Simulation summary

| Compound | Space group | System | Theory | Remark | Seebeck coefficient (1e+18 cm⁻³ doping, 900 K) [μV K⁻¹] | Seebeck coefficient (1e+19 cm⁻³ doping, 900 K) [μV K⁻¹] | Seebeck coefficient (1e+20 cm⁻³ doping, 900 K) [μV K⁻¹] | Seebeck coefficient (1e+21 cm⁻³ doping, 900 K) [μV K⁻¹] |
|---|---|---|---|---|---|---|---|---|
| K<sub>2</sub>Cu<sub>2</sub>ThS<sub>4</sub> | #12 | electrons in the conduction band | HSE06 + SOC | - | -652 | -453 | -256 | -74 |
| brannerite-type zinc metavanadate | #12 | p-type transport | r²SCAN + SOC | - | 768 | 570 | 372 | 183 |
| Cs<sub>2</sub>Li<sub>14</sub>Pb<sub>3</sub>O<sub>14</sub> | #71 | p-type transport | r²SCAN + SOC | - | 854 | 656 | 458 | 263 |
| BaAgAlF<sub>6</sub> | #149 | p-type transport | HSE06 + SOC | The holes are so heavy that they may hop rather than move in bands, which the calculation assumes | 870 | 672 | 473 | 273 |